Within hybrid DFT (HSE06), the (101) surface of LaAuO (space group P4/nmm) (14.1 Å film) is found to have a calculated smallest direct gap of 0.933 eV.

TeAsCl (space group No. 186) was studied in rVV10, where its elastic constant C13 equals 20.69 GPa, its elastic constant C33 equals 43.41 GPa, its elastic constant C44 equals 16.03 GPa and its Poisson's ratio (Hill average) equals 0.270.

A nanosheet of TiCl$_2$ was studied in HISS, where its electron affinity equals 3.12 eV.

Within DFT (PBEsol), Rb$_2$NiBr$_4$Cl$_2$ (space group No. 139) is found to have a density of states within about 0.4 eV of the Fermi level of 0.300 states/eV per atom.

Ti$_3$MoAl$_2$ (space group No. 65) was studied in DFT (PBEsol), where its volume equals 15.6 Å³/atom.

A neutral sulfur-site vacancy in ScSeS (space group No. 2) (periodic cell with 36 atoms) was studied in hybrid DFT (HSE06), where its calculated gap between filled and empty levels equals 0.000 eV.

the (010) TiMo$_3$ surface (space group No. 65) (11.2 Å slab) was studied in PET-OMAD-S (machine-learned potential), where its surface energy equals 2.66 J/m2.

the (10$\bar{1}$0) C14 ZrV$_2$ surface (13.4 Å slab) was studied in SevenNet-l3i5 (machine-learned potential), where its surface energy equals 1.84 J/m2.